Al in Fm-3m
functional: DFT (PBEsol)
remark: doubtful
density of states within about 0.4 eV of the Fermi energy: 0.406 states/eV per atom

NbZrC2 in P4/mmm
functional: DFT (PBEsol)
density of states within about 0.4 eV of the Fermi energy: 0.309 states/eV per atom
Voigt–Reuss–Hill shear modulus: 198.4 GPa
polycrystalline Young's modulus (Hill): 480.3 GPa
highest Γ-point phonon frequency of the simulation cell: 623.5 cm-1
energy of mixing ΔE_mix (reference states: ZrC and NbC, both in space group Fm-3m): 4.890 meV per atom
ν_VRH: 0.210
expt.: Zr0.5Nb0.5C (alloy, Fm-3m): Young's modulus 451 GPa (before irradiation)